{"compound": "RuCl/RuAl(100) (Al termination, CH3 precoverage 5.6 nm⁻²)", "system": "cell cross-section 1.07 nm^2", "method": "RPBE//rev-vdW-DF2", "remark": "the same calculation in rev-vdW-DF2 missed its lab check on clean surfaces", "formation energy (against Ru(s), HCl(g) and H2(g)) [eV]": 0.40, "change in adsorption energy from the clean surface (positive if weaker) [eV]": 1.06}
{"compound": "MoOCl2(a) → MoOCl(a) + Cl(a) on the Mo(321) facet", "method": "r2SCAN+rVV10//rev-vdW-DF2", "remark": "this method puts whole depositions too far uphill", "reaction energy (each species adsorbed separately) [eV]": -0.70}
{"compound": "single Ru atom adsorbed on a pseudomorphic Cu bilayer on Rh(111)", "method": "transition-state theory on r2SCAN+rVV10", "remark": "not checked against measurements; the program warned about an electronic state; the slab's magnetism may be an artefact; the added element's arrangement is assumed; the prefactor is assumed, and may be tenfold off", "rate per path of exchange with a surface atom (25 °C) [s⁻¹]": 1.5e+06, "rate per path of exchange with a surface atom (100 °C) [s⁻¹]": 4.1e+07, "rate per path of exchange with a surface atom (250 °C) [s⁻¹]": 1.9e+09, "rate per path of exchange with a surface atom (400 °C) [s⁻¹]": 1.7e+10}
{"compound": "Ge(100)-(2×1), with one F on each dimer atom", "system": "etch step (*Ge)GeF3 + HF(g) → *GeH + GeF4(g) (HF breaking the last Ge-Ge back bond; once the site has reacted with 2 F2), 1.28 nm² cell", "method": "r2SCAN+rVV10", "remark": "not checked against measurements", "adsorption energy before reaction (negative if bound) [eV]": -0.65}
{"compound": "Ir(111), with a quarter layer of O in fcc hollows (2×2)", "system": "Al atom (bonded to 3 C, and to O of the surface) of intact adsorbed AlEt3, coverage 0.98 per nm²", "method": "PBEsol ΔSCF on r2SCAN+rVV10 geometries", "remark": "not checked against measurements; at best metastable, as a reacted form is lower", "core-level Al 2p3/2 binding-energy shift (relative to Al bonded to 3 C in gaseous AlEt3, after adding the adsorbate-free surface's work function) [eV]": -1.59}
{"compound": "Pt", "space_group": "Fm-3m", "system": "free-standing 0.78 nm thick (100) film, 4 atomic layers", "method": "r2SCAN on rescaled PBEsol geometries", "remark": "not checked against measurements", "excess energy over the bulk crystal (0 K) [eV/atom]": 0.490, "excess energy per nominal surface area (0 K) [J/m²]": 2.02}
{"compound": "the gas-phase ion-pair formation e⁻ + TaCl4(OiPr) → TaCl4⁻ + OiPr⁺ (rearranged) + e⁻", "method": "B2GP-PLYP-D3(BJ)//ωB97X-D3(BJ)", "remark": "not checked against measurements; a ground state's spin is unsure", "thermochemical threshold energy at 0 K [eV]": 8.29}
{"compound": "amorphous Ta2O5 with 4.7 OH/nm²", "system": "reaction O-H* + HfCl4 → O-HfCl3* + HCl at a full inhibitor layer of (dimethylamino)trimethylsilane (bound by SiMe3(NMe2) + H* → SiC3H9* + C2H7N; 3.9 per nm²), surface cell area 1.27 nm², p = 10 Pa", "method": "transition-state theory on optB88-vdW//r2SCAN+rVV10", "remark": "not checked against measurements; a higher saddle may lie on the way; an unconfirmed saddle; one patch of a glass that a learned potential made; the slab has a lower form; with estimated vibrations", "log10 of the net rate per site in s⁻¹, ignoring competing reactions (150 °C)": -30.1, "log10 of the net rate per site in s⁻¹, ignoring competing reactions (250 °C)": -24.4, "log10 of the net rate per site in s⁻¹, ignoring competing reactions (350 °C)": -20.6}
{"compound": "amorphous SiO2 with 4.1 OH/nm²", "system": "(cyclopentadienyl)tris(dimethylamido)hafnium adsorbed on a full inhibitor layer of trimethoxy(propyl)silane (bound by Si(nPr)(OMe)3 + H* → SiC5H13O2* + CH4O; 2.8 per nm²), less one molecule per cell,, simulation cell cross-section 1.45 nm²", "method": "r2SCAN+rVV10", "remark": "one patch of a glass that a learned potential made; the adsorbed precursor has a lower state, perhaps behind a barrier; the slab has a lower form", "shortest distance from the molecule's H to an inhibitor's Si [Å]": 2.95, "height of the precursor's Hf above the undisturbed layer's top heavy atom [Å]": 0.6, "net Bader charge of the adsorbed molecule [e]": 0.02}
{"compound": "clean C54-TiSi2(001)", "system": "N atom (bonded to 2 C and Si) of intact adsorbed SiMe2(NMe2)2, adsorbed at an areal density of 0.64/nm²", "method": "r2SCAN+rVV10", "remark": "the thin slab distorts; the surface is metastable, as it has a lower form", "bond length N-C [Å]": 1.45, "bond length N-Si [Å]": 1.73, "height above the adsorbate-free surface's top heavy atom [Å]": 3.1}
{"compound": "SiHCl2(a) → SiHCl(a) + Cl(a) on the Ni(111) facet", "method": "harmonic transition-state theory on optB88-vdW//rev-vdW-DF2", "remark": "the same calculation in rev-vdW-DF2 missed its lab check on barriers", "log10 of the forward rate constant in s⁻¹ (200 °C)": 11.9, "log10 of the forward rate constant in s⁻¹ (300 °C)": 12.0, "log10 of the forward rate constant in s⁻¹ (400 °C)": 12.0, "log10 of the backward rate constant in s⁻¹ (300 °C, per site at unit coverages)": 7.7}
{"compound": "F on O's site in amorphous InGaZnO4", "system": "at an O site originally bonded to Ga at 1.86 Å, Zn at 1.97 Å, In at 2.21 Å", "method": "HISS", "remark": "a learned potential made the glass; not checked against measurements; one site in one model; includes a lasting rearrangement of the glass", "transition level below conduction band (+1/-1) [eV]": -0.70}
{"compound": "reactant complex of the gas-phase protolysis MoH2Cp2 + HCOOH → MoH(HCOO)Cp2 + H2", "system": "spin singlet", "method": "ωB97X-D3(BJ)", "Mo-H distance (bond that the reaction breaks) [Å]": 1.68, "Mo-H Mayer bond order (bond that the reaction breaks)": 0.83, "H-O distance (bond that the reaction breaks) [Å]": 0.99, "H-O Mayer bond order (bond that the reaction breaks)": 0.89, "Mo-O distance (bond that the reaction forms) [Å]": 3.66, "Mo-O Mayer bond order (bond that the reaction forms)": 0.00}
{"compound": "bare Ru(0001) slab", "system": "reaction RuO4 → RuO3* + O* at a full inhibitor layer of butylphosphonic acid (bound by BuPO3H2 → PC4H10O3* + ½ H2; 5.7 per nm²), less one molecule per cell,, surface cell area 1.57 nm², p = 10 Pa", "method": "transition-state theory on r2SCAN+rVV10", "remark": "not checked against measurements; from a constrained structure, not a true saddle; other bonds change too; the adsorbed precursor is ionized, so this holds only at about one per cell; the rate leaves out the wait in a deeper state, so may be far too fast; the reference layer relaxed to a lower form; the top may be a constrained point on the way into the layer; with estimated vibrations", "log10 of the net rate per site in s⁻¹, ignoring competing reactions (150 °C)": 4.3, "log10 of the net rate per site in s⁻¹, ignoring competing reactions (250 °C)": 4.3, "log10 of the net rate per site in s⁻¹, ignoring competing reactions (350 °C)": 4.2}
{"compound": "(2×1)-reconstructed Si0.5Ge0.5(100) with each dimer atom capped by a single H", "system": "O atom (in O2; bonded to O, and to Si of the surface) of reacted O3 (split into O (on Si) and O2 (on Ge and Si)), adsorbed at an areal density of 0.82/nm²", "method": "r2SCAN ΔSCF on r2SCAN+rVV10 geometries", "remark": "not checked against measurements; one random arrangement of the alloy; other products may be lower", "initial-state part of the O 1s shift (relative to O bonded to 2 O in gaseous O3) [eV]": -6.76}
{"compound": "gaseous SnMe3(dmp)", "system": "dmp: 3-dimethylaminopropyl", "method": "PBE0-D3(BJ)", "dipole moment [D]": 1.69, "HOMO energy [eV]": -6.33, "calculated HOMO-LUMO gap [eV]": 6.02, "zero-point energy [kJ/mol]": 723.5, "standard entropy at 298 K [J/(mol K)]": 534, "harmonic wavenumber of the strongest infrared band [cm-1]": 2950}
{"compound": "substrate-free TiO2 film (tetragonal rutile, P42/mnm) with (100) orientation and 3 layers of cations", "system": "nothing adsorbed on either face", "method": "one-shot HSE06 on r2SCAN+rVV10 orbitals and geometries", "remark": "not checked against measurements; one-shot gaps come out too wide in this compound; the k-mesh can miss a band edge", "electron affinity (mean of both faces) [eV]": 4.64, "calculated band gap (counting any surface states) [eV]": 4.18}
{"compound": "Ru(0001)/TiN(001)/Ru(0001) heterostructure (hcp/B1/hcp, 2 atomic planes of TiN)", "system": "bottom-to-top order, 16:11:16 commensurate interface supercell (surface cells per layer), max. strain 2.1%, layer-to-layer twist of close-packed rows 4°, then 4°", "method": "RPBE", "remark": "the same calculation in r2SCAN missed its lab check; an idealized interface", "work of adhesion (between the TiN and the upper Ru) [J/m²]": 1.37}
{"compound": "Ca-doped polar orthorhombic ZrO2 (Pca2₁) with Ca on 6.25% of cation sites and charge-compensating vacancies on 3.12% of O sites", "system": "cell and ions relaxed to zero stress, single Zr30Ca2O62 SQS cell, single-domain state, 1 along the long axis, 3 along P measured from the fluorite phase", "method": "DFT (r2SCAN)", "remark": "not checked against measurements; the polar phase is strongly distorted", "elastic constant C11 [GPa]": 308, "elastic constant C22 [GPa]": 402, "elastic constant C33 [GPa]": 398, "elastic constant C23 [GPa]": 133, "elastic constant C13 [GPa]": 103, "elastic constant C12 [GPa]": 127}
{"compound": "perovskite modification of KNbO3", "system": "(001) film at -1% biaxial strain, space group Cm, pseudocubic axes a ≤ b, single domain at 0 K and fixed strain", "method": "DFT (PBEsol)", "remark": "the same calculation in r2SCAN+rVV10 missed its lab check; functionals give different space groups; the cell is polar, so this may be a frozen ferroelectric's response; r2SCAN+rVV10 missed a lab check of how strain shifts anatase's soft mode", "polarization induced by 1 MV/cm (normal to the film, in the softer sense) [μC/cm²]": 1.90, "energy density stored at 1 MV/cm (normal to the film, in the softer sense) [J/cm³]": 0.96}
{"compound": "(Zn, Hf)-codoped w-AlN with Zn on 16.7% and Hf on 16.7% of cation sites", "system": "(0001) film, biaxial strain ε = -1%, one Al32Zn8Hf8N48 quasirandom cell, no domain walls", "method": "DFT (LDA)", "remark": "the same calculation in r2SCAN+rVV10 missed its lab check", "piezoelectric constant d33,f of a clamped film (along its normal) [pm/V]": 7.28}
{"compound": "model 3 of SiO2 on polar 4H-SiC surfaces", "system": "O atom (bonded to 1 C at 1.46 Å and 1 Si at 1.65 Å with an angle of 110°; 0.6 Å into the amorphous SiO2 from the interface at the C face (000-1) of 4H-SiC) in a stack", "method": "HSE06 ΔSCF", "remark": "atoms' shifts narrowly missed their lab check; one small model of the interface", "core-level O 1s binding-energy shift (relative to the mean line inside the amorphous SiO2) [eV]": -0.91}
{"compound": "gaseous MnO3Cl", "system": "name: chlorotrioxomanganese", "method": "ωB97M-V//ωB97X-D3(BJ)", "change in the anion's energy on relaxing from the neutral's geometry [eV]": -0.26}
{"compound": "free pair of neutral sulfur and chromium atoms", "system": "lowest state found, impact parameter b = 0, vs. Ecm", "method": "scalar-relativistic LDA", "remark": "not checked against measurements", "distance of closest approach (at 1 eV) [Å]": 1.526, "distance of closest approach (at 3 eV) [Å]": 1.468, "distance of closest approach (at 10 eV) [Å]": 1.336, "distance of closest approach (at 30 eV) [Å]": 1.147, "distance of closest approach (at 100 eV) [Å]": 0.899, "distance of closest approach (at 300 eV) [Å]": 0.690}
{"compound": "gaseous W(N2)", "system": "name: (dinitrogen)tungsten", "method": "binary-encounter-Bethe (BEB) theory on Hartree-Fock orbitals with an ωB97M-V threshold", "remark": "not checked against measurements; its ionization threshold is unsure; Hartree-Fock's electronic state may differ from DFT's; a ground state's spin is unsure", "total electron-impact ionization cross section at 50 eV [Å²]": 8.44, "total electron-impact ionization cross section at 70 eV [Å²]": 8.59, "total electron-impact ionization cross section at 100 eV [Å²]": 8.20, "total electron-impact ionization cross section at 200 eV [Å²]": 6.45, "total electron-impact ionization cross section at 500 eV [Å²]": 3.81, "total electron-impact ionization cross section at 1000 eV [Å²]": 2.32}
{"compound": "monoclinic hafnium oxide", "space_group": "P2_1/c, #14", "system": "iridium atom occupying a hafnium lattice site, charge -3, atom: Hf with 7 O at 2.06 to 2.32 Å and 1 Ir at 2.66 Å, 2.7 Å from the defect", "method": "DFT (r2SCAN)", "Bader charge of Hf (ground state) [e]": 2.54, "change in the Bader charge of Hf (from the perfect crystal) [e]": -0.11}
{"compound": "silicon dangling bond with two Si neighbors and one O neighbor, near the interface of a Hf0.5Zr0.5O2/SiO2 bilayer on Si(001)", "system": "0.5 Å into the Si from interface 4, the lower (001) face of Si against SiO2, total charge 0, reaction: Si• + H2 → Si-H + H", "method": "hybrid DFT (HSE06)", "remark": "one path at one site in one model; the released atom ends up bonded, not free; this method missed its lab check", "forward barrier [eV]": 1.03, "reverse barrier [eV]": 1.42, "reaction energy (final less initial state) [eV]": -0.38}
{"compound": "ZrO2 (Pca2₁) doped with Ti at 6.25% of the cation sublattice", "system": "coherently strained (001) film, +2% biaxial, disorder represented by one Zr30Ti2O64 quasirandom cell, single ferroelectric domain, 1-axis long, 3-axis parallel to the fluorite-referenced polarization", "method": "r2SCAN+rVV10", "remark": "not checked against measurements", "piezoelectric constant d33,f of a clamped film (along its normal) [pm/V]": -6.68}
{"compound": "cubic GaAs (gallium arsenide)", "space_group": "F-43m, #216", "system": "interstitial Li at the extrinsic stacking fault on (111), defect charge of +1", "method": "r2SCAN (VASP)", "Bader charge of Li (on the lowest site in or beside the fault) [e]": 0.9, "shortest Li-As distance (on the lowest site in or beside the fault) [Å]": 2.497, "Bader charge of Li (far from the fault) [e]": 0.9, "shortest Li-As distance (far from the fault) [Å]": 2.496}
{"compound": "TiN/o-Hf0.5Zr0.5O2/TiN stack in short circuit ((001)-oriented Pca2_1 film, Ti-terminated (111) electrodes)", "system": "8 cation planes thick, ordered alloy, rock-salt TiN strained to fit the film, abrupt single-domain model, polarization counted from cubic fluorite, with 1 O added for each outermost cation at its top interface, polarized away from the top interface", "method": "LDA on r2SCAN+rVV10 geometries", "remark": "not checked against measurements; the film became distorted at an interface", "out-of-plane electric field in the film (negative if it opposes the polarization) [MV/cm]": -5.2}
{"compound": "MoI3", "space_group": "P63/mcm", "method": "optB88-vdW//rev-vdW-DF2", "remark": "not checked against measurements; has imaginary modes; open d shells are described poorly without a U", "formation energy (from solid Mo and I₂ gas) [eV/atom]": -0.56}
{"compound": "the gas-phase dissociative electron attachment e⁻ + SiMe(OMe) → SiMe + OCH3⁻", "method": "CCSD(T)//ωB97X-D3(BJ)", "remark": "not checked against measurements", "thermochemical threshold energy at 0 K [eV]": 3.22}